DFT results

When Ag3PSe4 (#31) is calculated with DFT-HSE06, the calculated band gap is 1.42 eV.

We ran DFT-r2SCAN on LiSc2Zn4Al (#123) and found that its resistivity at 300 K of a square wire 8 nm wide in r2SCAN is 22.4 μΩ cm.